DFT results

## pristine p(2×2)-reconstructed Si(100) with buckled dimers, surface Si atom (bonded to 3 Si, and to Al of the adsorbate; 0.2 Å below the adsorbate-free surface's top heavy atom) beside reacted AlMe2(OiPr) (split into C4H10AlO (on Si) and CH3 (on Si)), adsorbed at a surface density of 0.85 × 10¹⁴ per cm²
HSE06 ΔSCF on r2SCAN+rVV10 geometries results
remark: its lab check passed, but had no case like this; other products may be lower
Si 2p3/2 core-level binding energy (CLBE, from the surface's pre-adsorption vacuum level, aligned to one measured peak): 104.37 eV
Si 2p3/2 CLS relative to the substrate component: 0.08 eV